B3LYP-D4/C-PCM run on the first transition state in the aqueous cleavage of the Ge-O bond of Ge(OH)3-OSiH3 (a cluster model of SiGe's oxide) by acid hydrolysis with H3O⁺, 4 further explicit waters, etchant at 1 mol/L, associative path; at this point: Ge-O forms finished: distance between the central Ge and the leaving O = 1.789 Å, magnitude of the imaginary vibrational frequency = 71 1/cm, Ge···O distance for the bond being formed = 2.740 Å, angle θ between the incipient bond and the bond to the leaving group (LG) = 174 °
B3LYP-D4/C-PCM run on first transition state in the aqueous cleavage of the Ge-O bond of Ge(OH)3-OSiH3 (a cluster model of SiGe's oxide) by water, 2 further explicit waters, in pure water, associative path; at this point: Ge-O forms finished: distance between the central Ge and the leaving O = 1.775 Å, magnitude of the imaginary vibrational frequency = 59 1/cm, Ge···O distance for the bond being formed = 2.703 Å, angle θ between the incipient bond and the bond to the leaving group (LG) = 176 °
B3LYP-D4/C-PCM run on the second transition state in the aqueous cleavage of the Ge-O bond of Ge(OH)3-OGe(OH)3 (a cluster model of GeO2) by water, 2 further explicit waters, in pure water, associative path; at this point: 2 H transfers finished: distance between the central Ge and the leaving O = 1.821 Å, magnitude of the imaginary vibrational frequency = 626 1/cm